Simulation summary

According to hybrid DFT (HSE06), the Hf-Ta pair (Hf(Zr)–Ta(Zr)) in monoclinic ZrO2 (charge 0, spin 1/2, about C1 symmetry, nucleus: Ta with 7 O at 2.01 to 2.24 Å, part of the defect and with the most spin) (remark: transition-metal guests' couplings missed their lab check; much of the isotropic part may be the PAW potential's error; the PAW potential made test molecules' isotropic parts too large; the orbital term is left out, and may be large; the isotropic part lacks core polarization; in a test radical the isotropic part was over 25% off the all-electron value) has a principal ¹⁸¹Ta hyperfine value (smallest in size) of -284 MHz, a principal ¹⁸¹Ta hyperfine value (middle in size) of -512 MHz and a principal ¹⁸¹Ta hyperfine value (largest in size) of -532 MHz.